DFT results

[r²SCAN] melt-quenched amorphous InGaZnO4 (quench rate 3 K/ps), O atom (bonded to 3 In and 1 Ga; 3.81 Å from the defect) at an O vacancy holding one H (charge -1; as H on metal; the missing O was bonded to 2 In and 1 Ga; nearest metals Ga at 1.5 Å, In at 1.8 Å, In at 2.3 Å, Zn at 3.1 Å and Zn at 3.2 Å) (remark: not checked against measurements; a learned potential made the glass; it may ionize in a larger cell; metals trap two of the electrons, and in HSE06 such forms are almost never as stable as charge +1; without the cell's charged background, about 0.2 eV higher per unit of positive charge; with the core hole its sign may differ): initial-state O 1s binding-energy shift (relative to its element's mean in the defect-free film) = 0.64 eV, initial-state O 1s binding-energy shift (relative to the same atom without the defect) = -0.21 eV